Q: What does DFT-r2SCAN give for Li2SrSiS4 [I-42m, tetragonal]?
A: The ab-plane hole mass is 0.80 m0 and the m_h* (∥ c) is 1.2 m0.

Task: estimate the DFT-r2SCAN result for CaLaIrGe2 [C2/m, monoclinic].
Answer: 5d-projected electron count per La site in the occupied bands 2.0, La 5d-band center vs. E_F (occupied states) -2.55 eV, 4f-projected electron count per La site in the occupied bands 0.2, La 4f-band center vs. E_F (occupied states) -1.53 eV, 5d-projected electron count per Ir site in the occupied bands 8.2 and Ir 5d-band center vs. E_F (occupied states) -2.46 eV

Task: estimate the DFT-r2SCAN result for K2PbF6 (potassium hexafluoroplumbate(IV)) [P-3m1, trigonal].
Answer: C11 55.1 GPa, C12 21.5 GPa, C13 20.2 GPa, C33 42.1 GPa, C44 14.3 GPa and C14 -1.4 GPa

Task: estimate the r2SCAN+rVV10 result for C6H2CaO4S [Pbcm, orthorhombic].
Answer: b-axis hole effective mass 0.92 m0 and effective mass of holes in the a direction 4.5 m0